BaAlAu2Zn (space group I-4m2), on the lattice of BaMgAu2Zn | r²SCAN | mean distance to the nearest neighbour 2.791 Å | mean distance from the Al site to its 4 nearest neighbours 2.606 Å
TiTaCSi (space group Pmm2), on the lattice of TiVCSi | r²SCAN | mean distance to the nearest neighbour 2.209 Å | mean distance from the Ta site to its first shell of neighbours 2.174 Å
ReGe (space group P2_13), on the lattice of ReSi | r²SCAN | mean distance to the nearest neighbour 2.412 Å | mean distance from the Ge site to its 13 nearest neighbours 2.739 Å
Ti3Cu2Pd (space group P4/mmm), on the lattice of Ti3Ir2Pd | r²SCAN | mean distance to the nearest neighbour 2.706 Å | mean distance from the Cu site to its 12 nearest neighbours 2.761 Å
LaEuPo2 (space group P4/mmm), +2.25% shear strain between [001] and [100] | GGA-PBEsol | mean distance to the nearest neighbour 3.269 Å | shortest distance from Eu to its first shell of neighbours 3.269 Å | longest distance from Eu to its first shell of neighbours 3.271 Å
Zr2TaCN (space group C2), on the lattice of Zr2VCN | r²SCAN | mean distance to the nearest neighbour 2.160 Å | mean distance from the Ta site to its 4 nearest neighbours 2.163 Å
AlB2PAs2 (space group Imm2), +2% uniaxial strain along [010], other dimensions held | GGA-PBEsol | mean distance to the nearest neighbour 2.088 Å | shortest distance from Al to its first shell of neighbours 2.318 Å | longest distance from Al to its first shell of neighbours 2.463 Å
Pb2HfGeN4 (space group Cm), on the lattice of Sn2HfGeN4 | r²SCAN | mean distance to the nearest neighbour 1.979 Å | mean distance from the Pb site to its 3 nearest neighbours 2.360 Å
Sc2IrCu (space group Fm-3m), +2.4% biaxial strain in the (110) plane, other dimensions held | r²SCAN | mean distance to the nearest neighbour 2.811 Å | shortest distance from Sc to its first shell of neighbours 2.810 Å | longest distance from Sc to its first shell of neighbours 2.860 Å
lanthanum sesquisulfide (space group R-3), on the lattice of Lu2S3 | r²SCAN | mean distance to the nearest neighbour 2.649 Å | mean distance from the La site to its 6 nearest neighbours 2.738 Å
gamma′-trinickel aluminide (space group Pm-3m), +1.6% biaxial strain in the (001) plane, other dimensions held | r²SCAN | mean distance to the nearest neighbour 2.513 Å | shortest distance from Ni to its first shell of neighbours 2.513 Å | longest distance from Ni to its first shell of neighbours 2.533 Å
InSb3Se2Te4 (space group R3m), on the lattice of BiSb3Se2Te4 | r²SCAN+D3(BJ) | mean distance to the nearest neighbour 2.963 Å | mean distance from the In site to its 6 nearest neighbours 2.929 Å
β-GaS (space group P63/mmc), +3.38% shear strain between [1-100] and [11-20] | HSE06+D3 | mean distance to the nearest neighbour 2.316 Å | shortest distance from S to its first shell of neighbours 2.316 Å | longest distance from S to its first shell of neighbours 2.339 Å
Ba4Se3Te (space group I4/mmm), +1% uniaxial strain along [110], other dimensions held | r²SCAN | mean distance to the nearest neighbour 3.334 Å | shortest distance from Ba to its first shell of neighbours 3.260 Å | longest distance from Ba to its first shell of neighbours 3.486 Å
HfTaNb2C2 (space group P3m1), on the lattice of TiTaNb2C2 | r²SCAN | mean distance to the nearest neighbour 2.183 Å | mean distance from the Hf site to its 3 nearest neighbours 2.242 Å
SrHfO3 (space group R3c), on the lattice of SrTiO3 | GGA-PBEsol | mean distance to the nearest neighbour 2.059 Å | mean distance from the Hf site to its 6 nearest neighbours 1.991 Å